CaAlTaO5 (C2/c, #15), holes in the valence band by HSE06 with spin–orbit coupling => maximum PF/τ at room temperature 12 ×10¹⁰ W/(m K² s), maximum PF/τ at 600 K 22 ×10¹⁰ W/(m K² s), maximum PF/τ at 900 K 28 ×10¹⁰ W/(m K² s)
Bi12SiO20 (I23, #197), holes in the valence band by HSE06 with spin–orbit coupling => Seebeck coefficient S at T = 900 K and doping concentration 1e+18 cm⁻³ 762 μV K⁻¹, Seebeck coefficient S at T = 900 K and doping concentration 1e+19 cm⁻³ 564 μV K⁻¹, Seebeck coefficient S at T = 900 K and doping concentration 1e+20 cm⁻³ 367 μV K⁻¹, Seebeck coefficient S at T = 900 K and doping concentration 1e+21 cm⁻³ 176 μV K⁻¹